Calculated properties

Formula	Symmetry	Theory	Result
In2Bi	Fmmm	r2SCAN+rVV10	colour CIELAB (L*) 93; colour CIELAB (a*) 0.00; colour CIELAB (b*) -2; colour CIELAB (C*) 2
La2Sn3Bi3	No. 47	r2SCAN+rVV10	width of hyperbolic range 0.00 eV; mean interband ε2 from 800 to 2500 nm 46
La3GeSe2	Immm	r2SCAN+rVV10	reflectance (450 nm) 30 %; reflectance (550 nm) 29 %; reflectance (633 nm) 29 %; reflectance (650 nm) 29 %
SrCu2P4	No. 139	r2SCAN	reflectance (450 nm) 34 %; reflectance (550 nm) 28 %; reflectance (633 nm) 29 %; reflectance (650 nm) 30 %
LiAc3Mn2O9	No. 164	r2SCAN+U	mean electron mass 1.50 electron masses
Ba3Th2UN6	C2/m	HSE06	calculated band gap 0.00 eV
Cu3SbS2	No. 12	r2SCAN	electrons per atom (filled shells, Cu 3d) 9.7; band centre from the Fermi level (filled shells, Cu 3d) -2.70 eV; electrons per atom (filled shells, Sb 5s) 1.8; band centre from the Fermi level (filled shells, Sb 5s) -9.24 eV; electrons per atom (filled shells, Sb 5p) 3.3; band centre from the Fermi level (filled shells, Sb 5p) -3.28 eV
Li3As11	No. 8	r2SCAN	hole mass (at 11° from the normal to the ab plane) 0.46 m_e; hole mass (at 11° from a) 0.72 m_e; hole mass (along b) 0.98 m_e